Simulation summary

With r2SCAN meta-GGA, we obtain for trigonal Hg2SnF6 in P-31m an effective mass of electrons of 0.44 m0.